{"compound": "monoclinic hafnium oxide", "system": "Te_O, at the O site with 3 Hf neighbors (average distance 2.08 Å), spin moment 0 μB in the 0 charge state and 1 μB in the -1 charge state", "method": "r²SCAN", "remark": "the host also self-traps holes; such values missed their lab check", "emission linewidth at 0 K for hole capture by the -1 charge state [eV]": 0.48}